1. zinc-blende GaP (space group F-43m), vacancy of P next to interstitial H, charge 0, C2v symmetry: PBEsol at r²SCAN's lattice (remark: the cell may be too small; may depend on the cell's size and k-points) mean distance from H to 2 Ga neighbours (for the defect's H) 1.843 Å